DFT results

Hf6CN5 [Cmmm], (010) surface, 6.8 Å film / GGA-PBEsol (remark: doubtful) / work function Φ 2.28 eV
Cs3La3TeS5 [Cm] / GGA-PBEsol (remark: doubtful) / hole conductivity effective mass (directional harmonic mean) 0.817 m_0
AlBiSe, Pb substituting for Bi in a sheet, 1 in 12 / r²SCAN+D3(BJ) / work function Φ 4.07 eV
Hf8W4Al11Sn [C2/m] / mBEEF / near-Fermi-level density of states (DOS, window half-width ≈ 0.4 eV) 0.590 states/eV per atom
Y2IrNiAl [Imm2], (100)-oriented surface, 8.3 Å thick film / r²SCAN / γ_surf 1.51 J m-2
ZrTaRu, (110) film, thickness ≈ 11 Å, Fe substituted for the outermost Ru / HSE12s / work function Φ 4.06 eV
RbNbS3 [Cmc21] / GGA-PBEsol / V/N 25.1 Å³ per atom
BaCaO2 [Pnma], Rb atom occupying a Ba lattice site, 1/8 substitution / BLYP (remark: doubtful: the moment doesn't fit the electron count, so bands are partly filled on this k-mesh) / total magnetic moment per cell 0.778 Bohr magnetons / maximum atom-resolved spin moment 0.180 Bohr magnetons
MgTiCuIn [P4mm], (110) surface, 6.4 Å film / r²SCAN+rVV10 / γ_surf 1.35 J m-2
GaAlAsSb [P-4m2], neutral Cu at an interstitial site, 32 atoms per supercell, pure elements as reference / HSE (remark: doubtful: it includes the strain energy of another functional's geometry) / formation energy E_f 1.67 eV
MgCd2ZnSe4 [P3m1], (11-20)-oriented surface, 6.3 Å thick film / r²SCAN+D3(BJ) / electron affinity χ 3.66 eV
Al3AsSb2 [I-4m2], (100) surface, 4.3 Å film / HISS / VBM depth below vacuum 5.81 eV
In2GaP2As [Pm] / HSE / computed largest gap near E_F 1.137 eV / computed occupied-unoccupied gap 1.137 eV
SrAgCu2Sb2 [P-3m1], (10-10)-oriented surface, 3.8 Å thick film / PET-MAD-S 1.6 (machine-learned potential) / γ_surf 0.82 J m-2
Rh4Ge3Si [Pm], Pb atom occupying a Ge lattice site (site 3 of 3), 1/12 substitution / N12 (remark: doubtful: it includes the strain energy of another functional's geometry) / energy of substitution 1.89 eV
CaTl3 [Pm-3m], (311)-oriented surface, 8.6 Å thick film / r²SCAN (remark: doubtful: the cells may differ in a second way, such as a distortion that only some of them made, so their differences needn't come from the stated change) / γ_surf 0.50 J m-2
TaMo2C, (11-20) film, thickness: approx. 8 Å, indexing: ordered cell, substitution: W for outermost Mo / HSE / work function Φ 4.05 eV
CuAl8, (100) film, about 8 Å thick ({110} on the underlying cubic axes), with Co for the outermost Al / HSE / computed band gap 0.00 eV
YB2C2 [I4/mcm], Ta atom occupying an Y lattice site, 1/8 substitution / MACE-MPA-0 (machine-learned potential) / energy of substitution 4.30 eV
IrPt3 [P4/nmm], (100)-oriented surface, 8.2 Å thick film / GGA-PBEsol / near-Fermi-level density of states (DOS, window half-width ≈ 0.2 eV) 1.682 states/eV per atom
Ni7LiCu4 [Pmm2] / r²SCAN / near-Fermi-level density of states (DOS, window half-width ≈ 0.4 eV) 0.834 states/eV per atom / spin polarisation near the Fermi level -58.15 % / maximum atom-resolved spin moment 0.640 Bohr magnetons / formation energy referenced to the Pmm2 phases of Ni7Cu5 and Ni7Li5 -11.46 meV per atom
FeNi2 [Cmcm], (001)-oriented surface, 3.5 Å thick film / r²SCAN / work function Φ 4.69 eV
Pt2S3Se [P21/m] / HSE06+D3 / computed smallest direct gap 1.382 eV
PbSbO2I [Cmcm] / r²SCAN / V/N 22.2 Å³ per atom
Sc3Ti3FeBiSb [P-6] / MS0 / near-Fermi-level density of states (DOS, window half-width ≈ 0.4 eV) 0.793 states/eV per atom / spin polarisation near the Fermi level 8.39 % / maximum atom-resolved spin moment 1.956 Bohr magnetons
MgSc2Hf [P4/mmm] / GGA-PBEsol / θ_D^el 303.8 K
Pd2Au5Ag [Pbam], neutral missing Pd atom, cell size N_atoms = 32 / r²SCAN / avg. 1NN radial relaxation around the defect (+ outward, − inward) -0.030 Å / largest host-atom relaxation distance 0.057 Å
Hf2MoPd [Fm-3m], neutral Pd antisite on the Mo site, 32 atoms per supercell, pure elements as reference / r²SCAN (remark: doubtful) / formation energy E_f -0.93 eV
GaBAl3N5 [Cm] / MS2 (remark: doubtful: it includes the strain energy of another functional's geometry) / ΔH_f -1.04 eV/atom
NbMo4 [I4/m], (100) surface, 7.1 Å film / r²SCAN / γ_surf 3.27 J m-2
AgAl [Fmm2], Cu atom occupying an Ag lattice site (site 2 of 4), 1/12 substitution / r²SCAN+SOC / near-Fermi-level density of states (DOS, window half-width ≈ 0.4 eV) 0.342 states/eV per atom
V2AlC MAX phase, Cr atom occupying a vanadium lattice site, 1/16 substitution / optB86b-vdW / near-Fermi-level density of states (DOS, window half-width ≈ 0.4 eV) 0.579 states/eV per atom